Calculated properties

According to r2SCAN+rVV10 with HSE06 band edges, I41/amd ZrSiO4(100) on Fd-3m Si(111) has a barrier height for holes going from ZrSiO4 to Si of -4.85 eV and a barrier height for electrons going from Si to ZrSiO4 of 0.529 eV.
According to r2SCAN+rVV10 with HSE06 band edges, LiCl(100) grown on AlAs(100) has a barrier height for holes going from LiCl to AlAs of -4.59 eV and a barrier height for electrons going from AlAs to LiCl of 1.33 eV.
At the r2SCAN+rVV10 with HSE06 band edges level, KPrS2(0001) grown on MoSe2(0001) (remark: 4f levels left out) shows a barrier height for holes going from KPrS2 to MoSe2 of 0.685 eV and a barrier height for electrons going from MoSe2 to KPrS2 of 2.36 eV.
At the r2SCAN+rVV10 with HSE06 band edges level, GaAs(110) grown on ZnSe(110) shows a barrier height for holes going from GaAs to ZnSe of 1.03 eV and a barrier height for electrons going from ZnSe to GaAs of -0.00771 eV. When the interface of GaAs with ZnSe is measured, the valence band offset is 0.96 eV (GaAs's edge is the higher) and the conduction band offset is 150 meV (ZnSe's edge is the higher, film, MBE ZnSe on n-type GaAs; varies with growth conditions, tunable pump photoreflectance).
At the r2SCAN+rVV10 with HSE06 band edges level, ZnTe(110) grown on rhombohedral LaAlO3(11-20) shows a barrier height for holes going from ZnTe to LaAlO3 of 3.06 eV and a barrier height for electrons going from LaAlO3 to ZnTe of -0.147 eV.
According to r2SCAN+rVV10 with HSE06 band edges, CaF2(111) grown on PtF4(110) has a barrier height for holes going from CaF2 to PtF4 of -1.50 eV and a barrier height for electrons going from PtF4 to CaF2 of 4.69 eV.
At the r2SCAN+rVV10 with HSE06 band edges level, AlSb(110) grown on BaNb2O6(010) shows a barrier height for holes going from AlSb to BaNb2O6 of 3.95 eV and a barrier height for electrons going from BaNb2O6 to AlSb of 1.17 eV.
At the r2SCAN+rVV10 with HSE06 band edges level, SrMg2Bi2(0001) grown on CaMg2Bi2(0001), lattice match 2 shows a barrier height for holes going from SrMg2Bi2 to CaMg2Bi2 of -0.0933 eV and a barrier height for electrons going from CaMg2Bi2 to SrMg2Bi2 of -0.0989 eV.
According to r2SCAN+rVV10 with HSE06 band edges, P4/nmm BiOCl(001) on Cmc21 Bi2SiO5(100) has a barrier height for holes going from BiOCl to Bi2SiO5 of -0.418 eV and a barrier height for electrons going from Bi2SiO5 to BiOCl of -0.792 eV.
According to r2SCAN+rVV10 with HSE06 band edges, Ba4Sb2O(001) grown on NaN3(01-12) has a barrier height for holes going from Ba4Sb2O to NaN3 of 2.30 eV and a barrier height for electrons going from NaN3 to Ba4Sb2O of -1.98 eV.
At the r2SCAN+rVV10 with HSE06 band edges level, Fm-3m BaTe(100) on R-3m RbDyO2(10-14), fit 2 (remark: 4f levels left out) shows a barrier height for holes going from BaTe to RbDyO2 of 1.17 eV and a barrier height for electrons going from RbDyO2 to BaTe of -1.82 eV.
According to r2SCAN+rVV10 with HSE06 band edges, ZnSiAs2(110) grown on Ga2AsP(100) [zincblende (110)] has a barrier height for holes going from ZnSiAs2 to Ga2AsP of 0.0441 eV and a barrier height for electrons going from Ga2AsP to ZnSiAs2 of -0.0218 eV.
According to r2SCAN+rVV10 with HSE06 band edges, trigonal Si3N4(10-10) grown on La3TaO7(001) has a barrier height for holes going from Si3N4 to La3TaO7 of 0.958 eV and a barrier height for electrons going from La3TaO7 to Si3N4 of 2.17 eV.
At the r2SCAN+rVV10 with HSE06 band edges level, Ba3P4(110) grown on tetragonal GeO2(110) shows a barrier height for holes going from Ba3P4 to GeO2 of 3.64 eV and a barrier height for electrons going from GeO2 to Ba3P4 of 0.956 eV.
At the r2SCAN+rVV10 with HSE06 band edges level, rhombohedral Al2O3(0001) grown on InSe(0001) (P-6m2) shows a barrier height for holes going from Al2O3 to InSe of -1.12 eV and a barrier height for electrons going from InSe to Al2O3 of 5.97 eV.
According to r2SCAN+rVV10 with HSE06 band edges, CaF2(111) grown on MnPS3(001) has a barrier height for holes going from CaF2 to MnPS3 of -2.70 eV and a barrier height for electrons going from MnPS3 to CaF2 of 3.80 eV.
At the r2SCAN+rVV10 with HSE06 band edges level, Ho2O3(110) grown on cubic ZrO2(110) (remark: 4f levels left out) shows a barrier height for holes going from Ho2O3 to ZrO2 of -0.352 eV and a barrier height for electrons going from ZrO2 to Ho2O3 of 0.189 eV.
According to r2SCAN+rVV10 with HSE06 band edges, CaMoO4(001) grown on Lu2O3(100) has a barrier height for holes going from CaMoO4 to Lu2O3 of -0.800 eV and a barrier height for electrons going from Lu2O3 to CaMoO4 of -1.70 eV.
According to r2SCAN+rVV10 with HSE06 band edges, F-43m ZnS(110) on P42/mnm MnF2(100) has a barrier height for holes going from ZnS to MnF2 of 0.630 eV and a barrier height for electrons going from MnF2 to ZnS of -0.783 eV.
According to r2SCAN+rVV10 with HSE06 band edges, SrF2(111) grown on Ge4As2Te7(0001) has a barrier height for holes going from SrF2 to Ge4As2Te7 of -4.74 eV.
At the r2SCAN+rVV10 with HSE06 band edges level, Si(111) grown on ZnO(0001)A, lattice match 2 shows a barrier height for holes going from Si to ZnO of 1.10 eV and a barrier height for electrons going from ZnO to Si of -0.304 eV. Experimentally, the interface of ZnO with Si has a valence band offset of 3.37 eV (Si's edge is the higher, film, B-doped hydrogenated microcrystalline Si on Al-doped ZnO, corrected for band bending, hard X-ray photoelectron spectroscopy).
According to r2SCAN+rVV10 with HSE06 band edges, P-3m1 BaMg2As2(0001) on Fd-3m La2Hf2O7(110) has a barrier height for holes going from BaMg2As2 to La2Hf2O7 of 3.46 eV and a barrier height for electrons going from La2Hf2O7 to BaMg2As2 of -0.869 eV.
At the r2SCAN+rVV10 with HSE06 band edges level, AgBr(100) grown on cubic SrZrO3(100) shows a barrier height for holes going from AgBr to SrZrO3 of 1.46 eV and a barrier height for electrons going from SrZrO3 to AgBr of -1.44 eV.
At the r2SCAN+rVV10 with HSE06 band edges level, P42/mnm GeO2(100) on I41/a BaWO4(101) shows a barrier height for holes going from GeO2 to BaWO4 of -2.95 eV and a barrier height for electrons going from BaWO4 to GeO2 of -5.41 eV.